Computed values

Task: estimate the r2SCAN+rVV10 result for a C atom (bonded to N and 3 C; one of 2 alike) of intact adsorbed Mo(NtBu)2(NMe2)2 on hydroxylated monoclinic HfO2(-111) surface (2.3 terminal OH/nm², 2.3 bridging OH/nm²) (surface coverage 0.57 nm⁻²).
Answer: internuclear distance of the carbon-nitrogen bond 1.45 Å, shortest C–C bond length 1.53 Å, maximum C–C bond length 1.54 Å and height relative to the topmost heavy atom of the surface before adsorption 2.6 Å